| Crystal | System | Theory | Remark | Result |
|---|---|---|---|---|
| half-Heusler MgCuSn | r2SCAN-relaxed structure | r2SCAN with spin–orbit coupling + Boltzmann transport with a constant relaxation time | the same calculation in r2SCAN missed its lab check on Hall coefficients for a constant mean free path | ordinary RH (295 K, B → 0) 1.73 ×10⁻¹⁰ m³/C |
| dried amorphous SiO2 with strained, exposed Si sites and 1.4 free OH/nm² | band of the O-H stretch of OH bonded to Si (2 modes per cell), 1.5 nm² surface cell | r2SCAN+rVV10 | such values missed their lab check in r2SCAN+rVV10; one small patch, and a learned potential made the glass | intensity-weighted harmonic frequency ΣI_iω_i/ΣI_i 3847 cm⁻¹; Morse-corrected vibrational frequency 3661 cm⁻¹; harmonic freq. (deuterated, H → D) 2801 cm⁻¹ |
| additional silver atom in the amorphous WSi2 matrix | starting positions at the largest voids, after relaxation, mean over sites | DFT (r2SCAN) | not checked against measurements; a learned potential made the glass | solution energy relative to bulk Ag 0.85 eV |
| SiMe3Cl adsorbed on hydroxylated α-Al2O3(0001), with 15.3 bridging OH per nm² | molecular adsorption, coverage 0.73 nm⁻² | ωB97M-V//r2SCAN+rVV10 | not checked against measurements | adsorption energy E_ads (negative = exothermic) -0.57 eV |